r2SCAN+rVV10 run on uncharged 180° domain wall in an NbOI2-type monolayer of NbOBr2, at +4% strain along the metal-oxygen chain axis with the other axis held, started between two pairs of chains, two walls per 2 cells (remark: not checked against measurements; the wall may be at a saddle, and functionals differ widely) finished: domain wall energy (negative if stripe domains are favored) = 0.75 meV/Å, peak polar displacement between the walls normalised to that of the uniformly polarised layer = 1